CH$_{2}$CCHC* → CHCCHC* + H* on Al/Cu-terminated θ-CuAl$_{2}$(101) was studied in RPBE//rev-vdW-DF2 (remark: not checked against measurements), where its reaction energy for separately adsorbed reactants and products equals 0.78 eV. Within rev-vdW-DF2, the reaction HCHO* → HCO* + H* on Al-terminated NiAl(100) (remark: not checked against measurements) is found to have a reaction energy for separately adsorbed reactants and products of -0.29 eV.